crystal  case  functional  remark  gallium 2p3/2 ionisation energy referred to the adsorbate-free surface's vacuum level after calibration against a single measured line [eV]
bare amorphous InGaZnO4  surface Ga atom (bonded to H and 3 O; 1.8 Å below the adsorbate-free surface's top heavy atom) beside reacted SiH4 (split into SiH3 (on O) and H (on Ga)), coverage 0.86 per nm²  PBEsol ΔSCF on r2SCAN+rVV10 geometries  its lab check passed, but had no case like this; one small patch, and a learned potential made the glass; its calibration, in a metal, may not carry over; other products may be lower  1122.81